GGA-PBEsol gives C$_2$PbTa$_4$Zn (space group P$\bar{6}$m2) a volume per atom of 15 A^3/atom.
r2SCAN meta-GGA gives Fe2Co2Ga (space group R-3m) (remark: without LO-TO splitting) a top zone-centre optical mode of 275 1/cm.
GGA-PBEsol predicts that Ba3Ge2Si2 (space group Immm) (+1.5% biaxial strain in the (001) plane) has a DOS near E$_F$ (about ±0.2 eV) of 0.602 states/eV per atom, a strain energy per atom of 3.098 meV atom⁻¹ and an average in-plane normal stress (+ tensile, − compressive) of 1.221 GPa.
r2SCAN meta-GGA gives σ-Ta2Al (space group P42/mnm) (+0.5% uniaxial strain along [100]) a DOS near E$_F$ (about ±0.4 eV) of 0.577 states/eV per atom, a strain energy per atom of 0.366 meV atom⁻¹ and a tension-positive uniaxial stress of 1.446 GPa.
PET-OMAD-S (machine-learned potential) predicts that Bi$_4$CdGa$_4$Se (space group R3m) has a formation energy per atom of -0.1 eV per atom.
r2SCAN-L predicts that ordered Sr$_{0.5}$Ca$_{0.5}$PdAl$_2$Si (space group C2) (remark: doubtful: it includes the strain energy of another functional's geometry) has a formation energy per atom of -0.6 eV per atom.
DFT-LDA predicts that PtZrSe3Te (space group Pm) has a DOS near E$_F$ (about ±0.2 eV) of 0.205 states/eV per atom.
SOGGA predicts that Li$_2$MgS$_4$Sn (space group P$\bar{4}$2m) has a lowest zone-centre optic mode frequency (negative when imaginary) of 95.19 1/cm.